First-principles data

## SiO2(0001) α-quartz slab, initially clean with siloxane termination, following replacement of oxygen by fluorine (0.7 O nm⁻², 2 F for each), 1.44 nm² cell
r2SCAN+rVV10 results
q_Si from Bader analysis before modification, averaged over surface Si that will bond to 1 added F: 3.35 e
post-modification mean Bader charge of surface Si bound to 1 added F: 3.37 e
average initial length of the Si–O back bonds left unbroken by the modification, for surface Si atoms that bond to 1 added F: 1.609 angstrom
⟨d(Si–O)⟩ of the intact back bonds after modification for surface Si bonded to 1 of the added F atoms: 1.605 angstrom